First-principles data

At the ωB97M-V//r2SCAN+rVV10 level, the reaction Mo(C6H6)2 → Mo(C6H6)* + C6H6 at a full inhibitor layer of acetic acid (bound by AcOH + NH2* → C2H3O2* + NH3; 4.3 per nm²), less one molecule per cell, on amorphous Si3N4 with 4.3 NH2 and 4.3 NH per nm² (1.16 nm² cell) (remark: not checked against measurements; a structure isn't fully relaxed; its edge-sharing tetrahedra may be unusually reactive; one patch of a glass that a learned potential made; the slab has a lower form) shows an energy change of reaction from isolated reactants to adsorbed products of 0.62 eV and a reaction energy between isolated reactants and isolated products of 1.19 eV.
At the r2SCAN+rVV10//rev-vdW-DF2 level, the reaction Mo((CH3)3CN)2(N(CH3)2)2* → Mo(CH3C(CH2)(CH3)N)((CH3)3CN)(N(CH3)2)2* + H* on Mo/N-terminated β-Mo2N(001) (remark: this method puts whole depositions too far uphill) shows an energy change of the surface reaction, each species adsorbed on its own of -0.18 eV.
According to optB88-vdW//rev-vdW-DF2, the dissociation of adsorbed CH3O into adsorbed CH3 and O on Ru(10-11) (remark: not checked against measurements) has an energy change of the surface reaction, each species adsorbed on its own of -0.86 eV.
At the optB88-vdW//r2SCAN+rVV10 level, the reaction HfCp(NMe2)3 → C11H22HfN3* + H* (by C-H scission; HfCp(NMe2)3 = (cyclopentadienyl)tris(dimethylamido)hafnium) on bare Co(0001) (0.84 nm² cell) (remark: not checked against measurements) shows an energy change of reaction from isolated reactants to adsorbed products of -1.51 eV.
According to rev-vdW-DF2, the reaction COH* → OH* + C* on W(110) (remark: not checked against measurements) has an energy change of the surface reaction, each species adsorbed on its own of -1.26 eV.
At the optB88-vdW//rev-vdW-DF2 level, cyclo[C(CCH)CCHCHCHCH]* fragmentation to cyclo[C(C)CCHCHCHCH]* + CH* on the (110) surface of molybdenum (remark: not checked against measurements) shows an energy change of the surface reaction, each species adsorbed on its own of -0.08 eV.
According to optB88-vdW//r2SCAN+rVV10, the reaction O-H* + Ru(tmm)(CO)3 → O-Ru(CO)3(tmm·H)* (Ru(tmm)(CO)3 = tricarbonyl(trimethylenemethane)ruthenium) on OH-functionalized 4H-SiC(0001) with one group on each top-layer Si atom (0.98 nm² surface unit cell) (remark: not checked against measurements; on the hexagonally stacked one of this polytype's two terraces) has an annealed-surface reaction energy, separated reactants to adsorbed products of 0.48 eV.
According to optB88-vdW//rev-vdW-DF2, CHNH2* → CNH2* + H* on Al/Ir-terminated IrAl(110) (remark: not checked against measurements) has an energy change of the surface reaction, each species adsorbed on its own of -0.21 eV.
According to r2SCAN+rVV10, the reaction O-H* + HfCpCl3 → O-Hf(C5H5)Cl2* + HCl (HfCpCl3 = trichloro(cyclopentadienyl)hafnium) on a-Al2O3 slab with 7.2 surface OH per nm² (1.11 nm² surface unit cell) (remark: not checked against measurements; one patch of a glass that a learned potential made; other bonds change too; the slab has a lower form) has an energy change of reaction from isolated reactants to adsorbed products of -1.19 eV, a reaction energy between isolated reactants and isolated products of -0.65 eV and an energy required to desorb the gaseous product of 0.54 eV.
At the r2SCAN+rVV10//rev-vdW-DF2 level, the reaction TiCl4* + SiI3* → TiCl3* + SiClI3* on Si-terminated C54-TiSi2(111) (remark: this method puts whole depositions too far uphill) shows an energy change of the surface reaction, each species adsorbed on its own of 0.82 eV.
According to rev-vdW-DF2, the bimolecular surface step on Al/Co-terminated CoAl(110) that takes Co(tmeda)Cl2* + Al(CH3)2Cl* to Co(tmeda)Cl* + Al(CH3)2Cl2* (tmeda: tetramethylethylenediamine) (remark: this method puts whole depositions too far uphill; a bond is so stretched that an adsorbate may be little more than its pieces; a pose with a barely broken bond is lower) has an energy change of the surface reaction, each species adsorbed on its own of -1.09 eV.
At the r2SCAN+rVV10//rev-vdW-DF2 level, SiH3CH3* → CH3* + SiH3* on Si-terminated IrSi(011) (b < a < c) (remark: not checked against measurements) shows an energy change of the surface reaction, each species adsorbed on its own of -1.81 eV.
According to r2SCAN+rVV10, the reaction OH* + EtSH → SEt* + H2O (EtSH = ethanethiol) on methyl-functionalized amorphous SiO2 (model of SiOCH) with 2.8 Si-CH3/nm² and 1.4 OH/nm² (1.45 nm² surface unit cell) (remark: not checked against measurements; one patch of a glass that a learned potential made; the slab may have a lower form) has an energy change of reaction from isolated reactants to adsorbed products of 0.02 eV, a reaction energy between isolated reactants and isolated products of 0.39 eV and an energy required to desorb the gaseous product of 0.36 eV.
According to optB88-vdW//rev-vdW-DF2, the reaction of adsorbed H2 with adsorbed Cl to give adsorbed HCl and adsorbed H on the Si-terminated (112) surface of tetragonal MoSi2 (remark: not checked against measurements) has an energy change of the surface reaction, each species adsorbed on its own of 0.80 eV.
According to RPBE//rev-vdW-DF2, CH3C(CH3)O* + O* -> CH3C(CH2)O* + OH* on Cu (111) (remark: not checked against measurements) has an energy change of the surface reaction, each species adsorbed on its own of 0.26 eV.
According to r2SCAN+rVV10//rev-vdW-DF2, the dissociation of CH3NH2* into CH2NH2* and H* on N-terminated ε-TaN(10-11) (remark: not checked against measurements) has an energy change of the surface reaction, each species adsorbed on its own of -0.79 eV.
At the RPBE//rev-vdW-DF2 level, SiH2CH2CHCH2* → SiHCH2CHCH2* + H* on Ni/Si-terminated NiSi(111) (remark: not checked against measurements; the surface itself rearranges) shows an energy change of the surface reaction, each species adsorbed on its own of -0.64 eV.
According to RPBE//rev-vdW-DF2, the reaction Rh(C2H4)2(Cp)* → Rh(cyclo[CCHCHCHCH])(C2H4)2* + H* on Rh(111) (remark: this method puts whole depositions too far uphill) has an energy change of the surface reaction, each species adsorbed on its own of -0.91 eV.
At the optB88-vdW//rev-vdW-DF2 level, AlHBr2(ads) → AlHBr(ads) + Br(ads) on Al-terminated Al3Ti(110) (remark: this method puts whole depositions too far uphill) shows an energy change of the surface reaction, each species adsorbed on its own of 0.28 eV.
At the optB88-vdW//rev-vdW-DF2 level, the reaction Al(CH3CH(CH2)CH3)(Cp)* → Al(CH3CH(CH2)CH3)* + (Cp)* on Al-terminated γ-TiAl(110) (remark: this method puts whole depositions too far uphill) shows an energy change of the surface reaction, each species adsorbed on its own of -0.25 eV.
At the RPBE//r2SCAN+rVV10 level, the reaction N (adatom) + As (top layer) → N (top layer) + As (adatom) (an adatom's exchange into the top layer) on adsorbate-free GaAs(110) (surface cell area 1.35 nm²) (remark: not checked against measurements) shows a net energy change on reaction, ΔE of -0.71 eV.
According to ωB97M-V//r2SCAN+rVV10 with a CCSD(T) cluster correction, the reaction H* + H* → H2(g) (recombinative desorption; both atoms leave one Ge atom) with both atoms from the first of two neighbouring top atoms that aren't dimerised (GeH-H and GeH-H) on H-terminated Si(001)-(2×1) (surface cell area 2.36 nm²) (remark: not checked against measurements) has a reaction energy to the separated products of 1.17 eV and a reaction energy with products still adsorbed of 1.34 eV.
According to rev-vdW-DF2, NbH3(ads) → NbH2(ads) + H(ads) on Si-terminated NbSi2(10-12) (remark: this method puts whole depositions too far uphill; the surface itself rearranges) has an energy change of the surface reaction, each species adsorbed on its own of -0.33 eV.
According to optB88-vdW//r2SCAN+rVV10, the reaction aniline → C6H6N* + H* (by C-H scission) on Ta(110) (clean surface) (1.23 nm² surface unit cell) (remark: not checked against measurements) has an annealed-surface reaction energy, separated reactants to adsorbed products of -3.49 eV.